Computed values

Ti4AuC2Sb(11-20) (space group P-6m2), t_film = 7.8 Å | r²SCAN | DOS near E_F (about ±0.2 eV): 0.571 states/eV per atom
Sc2Au2Zn3, (100) slab, roughly 9 angstroms thick, using the ordered phase's crystallographic axes | HSE06 | DOS near E_F (about ±0.2 eV): 0.476 states/eV per atom
SiTe (space group P-3m1), sheet, 2 layers | rVV10 | DOS near E_F (about ±0.2 eV): 0.172 states/eV per atom
WCo4Al(10-10) (space group P-3m1), t_film = 4.0 Å | PBEsol | DOS near E_F (about ±0.2 eV): 1.370 states/eV per atom | spin polarization near E_F: -37.14 % | maximum local spin moment: 1.305 Bohr magnetons
CeRu2P2(100) (space group I4/mmm), t_film = 6.0 Å | TASK (remark: doubtful: the cell's symmetry or starting geometry may have kept it from a lower structure) | DOS near E_F (about ±0.2 eV): 1.250 states/eV per atom
Mg3LaY2Ir3(010) (space group Amm2), t_film = 6.3 Å | HSE12 | DOS near E_F (about ±0.2 eV): 0.372 states/eV per atom
Co2Ni2InSb (space group P-6m2) | r²SCAN (remark: not the ground state) | DOS near E_F (about ±0.2 eV): 0.466 states/eV per atom | spin polarization near E_F: -39.43 % | maximum local spin moment: 1.644 Bohr magnetons
MgSn5(10-10) (space group P-62m), t_film = 19.7 Å | HSE06 | DOS near E_F (about ±0.2 eV): 0.457 states/eV per atom
Rh5Ni (space group P4/mmm) | vdW-DF2 | DOS near E_F (about ±0.2 eV): 1.505 states/eV per atom
Co3Ga4 (space group R-3m), (0001) surface, 19.2 Å film | HSE06 | DOS near E_F (about ±0.2 eV): 0.451 states/eV per atom
BaPd2Au (space group R-3m) | MS-B86bl | DOS near E_F (about ±0.2 eV): 0.374 states/eV per atom | average Fermi velocity: 7.699 10⁵ m/s
TiNb4Mo5 (space group P4/mmm), (110) surface, 4.5 Å film | PBEsol (remark: doubtful) | DOS near E_F (about ±0.2 eV): 1.616 states/eV per atom
Sn3AsTe2(001) (space group C2/m), t_film = 6.6 Å | PBEsol | DOS near E_F (about ±0.2 eV): 0.422 states/eV per atom
V4Rh (space group C2/m), (001) surface, 15.7 Å film | HSE06 | DOS near E_F (about ±0.2 eV): 0.674 states/eV per atom
Hf2ZnC, (10-10) film, about 8 Å thick (on the ordered crystal's own axes), with In for the outermost Zn | r²SCAN | DOS near E_F (about ±0.2 eV): 0.569 states/eV per atom
Hf6MoAl (space group I4/mmm) | LDA | DOS near E_F (about ±0.2 eV): 0.828 states/eV per atom
MgSc3Ni2 (space group P4/mmm) | PBEsol | DOS near E_F (about ±0.2 eV): 0.751 states/eV per atom
CoPtCu2(110) (space group P4mm), t_film = 7.5 Å | LDA | DOS near E_F (about ±0.2 eV): 1.038 states/eV per atom | spin polarization near E_F: -59.53 % | maximum local spin moment: 1.784 Bohr magnetons
potassium hexabromoiridate(111) (space group Fm-3m), t_film = 11.7 Å | r²SCAN | DOS near E_F (about ±0.2 eV): 0.993 states/eV per atom
Ca3Mg4Y2 (space group P-3m1) | r²SCAN | DOS near E_F (about ±0.2 eV): 0.871 states/eV per atom
Zr2Ru3PdSi3(010) (space group Amm2), t_film = 16.3 Å | PBEsol | DOS near E_F (about ±0.2 eV): 0.562 states/eV per atom
TiMnAl2 (space group P4/mmm) | PBEsol+SOC | DOS near E_F (about ±0.2 eV): 0.728 states/eV per atom | maximum local spin moment: 2.537 Bohr magnetons | largest absolute orbital contribution to an atom's magnetic moment: 0.020 Bohr magnetons
Co8N (space group Fm-3m) | r²SCAN | DOS near E_F (about ±0.2 eV): 0.816 states/eV per atom | spin polarization near E_F: -79.05 % | maximum local spin moment: 2.054 Bohr magnetons
SrCaAg(100) (space group I4mm), t_film = 5.7 Å | LDA | DOS near E_F (about ±0.2 eV): 0.795 states/eV per atom